## HgC$_{4}$N$_{2}$H$_{4}$Br$_{2}$ in C2/m
r2SCAN results
a-axis lattice constant: 12.56 Å
cell length c: 3.983 Å
ρ$_{calc}$: 3.723 g/cm^3
β (conventional cell): 91.55 °
minimum distance between any two atoms: 1.083 Å

## Mn$_{2}$Co$_{3}$Al intermetallic in Cmmm, (010) face, 5.9 Å thick
optB88-vdW results
remark: doubtful: it includes the strain energy of another functional's geometry
surface energy per unit area: 3.0 J/m2

## Hf$_{3}$Nb$_{4}$C$_{2}$N$_{5}$ in Cm, neutral N vacancy defect (site 3 of 5), supercell of 42 atoms
OFR2 results
electronic density of states near the Fermi level (within about 0.4 eV): 0.341 states/eV per atom

## Pd$_{3}$Cu$_{13}$ intermetallic in Amm2, neutral Cu antisite on the Pd site (next to 11 Cu and 1 Pd), supercell of 32 atoms
HSE06 results
electronic density of states near the Fermi level (within about 0.4 eV): 0.205 states/eV per atom